Simulation summary

orthorhombic Ag6NiRh2Au3 (#65)
functional: PBEsol
ΔE_mix vs. P4/mmm Ag2NiAu and P4/mmm Ag2RhAu: 5.288 meV atom⁻¹
Poisson's ratio from the Hill-averaged bulk and shear moduli: 0.378
polycrystalline longitudinal elastic wave velocity vl: 4.024 km/s
aggregate shear-wave velocity VS: 1.782 km/s
Debye characteristic temperature from elastic data: 239.3 K